First-principles data

| Crystal | Symmetry | System | Method | Remark | ω_max(Γ) [1/cm] |
|---|---|---|---|---|---|
| rhombohedral Mg2SiGeO6 | R3, #146 | +1% (0001) biaxial strain | DFT-LDA | without LO-TO splitting | 735 |
| grattarolaite (Fe3PO7) | - | -0.75% (0001) biaxial strain | PET-OMat-S (machine-learned potential) | not the ground state; without LO-TO splitting | 1032 |